First-principles data

r²SCAN run on WMo2Cr (P4/mmm), (110) facet, 4.3 Å thick layer finished: calculated band gap = 0.0 eV
r2SCAN-L run on V5Ge (Cmmm) (remark: doubtful: it includes the strain energy of another functional's geometry) finished: energy of formation = -0.2 eV/atom
r2SCAN+D3(BJ) run on InSb3STe5 (Cm), sheet, 3 layers thick (remark: doubtful) finished: ionization energy = 5.2 eV
r²SCAN run on Ta11Ru (Immm), (001) facet, 6.9 Å thick layer finished: surface energy = 2.8 J/m2
r²SCAN run on Sc6Ag5Sn (Immm) finished: lattice constant a = 4.862 Å, lattice constant b = 6.885 Å, lattice constant c = 14.62 Å, density = 6.296 g/cm³, mean distance to the nearest neighbour = 2.933 Å, shortest distance between two atoms = 2.916 Å
GGA-PBEsol run on Ca3Zn2Ga (P4/mmm), (110) facet, 5.1 Å thick layer (remark: doubtful) finished: density of states within about 0.2 eV of the Fermi level = 0.756 states/eV per atom
GGA-PBEsol run on A15 Nb3Bi finished: density of states within about 0.4 eV of the Fermi level = 0.666 states/eV per atom
r²SCAN run on VF3 (Pnma) finished: lattice constant a = 5.320 Å, lattice constant b = 7.426 Å, lattice constant c = 5.146 Å, density = 3.527 g/cm³, mean distance to the nearest neighbour = 1.918 Å, shortest distance between two atoms = 1.911 Å; vs experiment: VF3 (R-3c): density 3.363 g/cm³ (292 K)
r²SCAN run on SrScSn, (100) film, ~7 Å thick, indexed on the ordered crystal's axes finished: calculated band gap = 0.0 eV
v2-sregTM run on TiAl3, (111) film, thickness ≈ 9 Å finished: work function = 4.4 eV
GGA-PBEsol run on TaPtSi (F-43m) finished: density of states within about 0.4 eV of the Fermi level = 1.014 states/eV per atom
r²SCAN run on RhClI2, Te substituting for I (Te(I)) in a sheet, substituted fraction x = 1/16 (remark: doubtful) finished: electron affinity = 5.1 eV
r2SCAN+rVV10 run on VPt4SSe9 (P3m1), As substituting for Se (As(Se)) (site 8 of 9), substituted fraction x = 1/27 (remark: doubtful: it includes the strain energy of another functional's geometry) finished: substitution energy = 0.4 eV
MACE-MPA-0 (machine-learned potential) run on Co3CuAl4 (P2/m) finished: lowest optical phonon at the zone centre (negative if imaginary) = 106.2 cm⁻¹
GGA-PBEsol run on HfNi2Si2 (P4/nmm), (100) facet, 3.7 Å thick layer finished: work function = 4.5 eV
HSE run on In2PAs (Cm), (010) facet, 10.6 Å thick layer finished: calculated smallest direct gap = 1.509 eV